Simulation summary

r2SCAN+rVV10 gives Ta/Au(111) (single adatom, 1.5% biaxial compression) a nearest-neighbour distance to Au at the saddle point for the most facile hop of 2.49 angstrom, a height above the topmost atom of the clean surface at the saddle point of the lowest-barrier hop of 1.68 angstrom, a net atomic charge from Bader analysis at the saddle of the easiest hop of 1.27 e and an abs(μ<sub>spin</sub>) on the adatom (Hirshfeld, easiest-hop saddle) of 1.10 μB.

DFT-HSE06 gives a Ga vacancy with added 3 H near the interface of Al2SiO5 on GaN(0001) (3.5 Å into the GaN from interface 1, the Ga face, (0001), of GaN against Al2SiO5) (remark: one site in one model) a net spin magnetic moment in charge state 0 of 0.00 μB.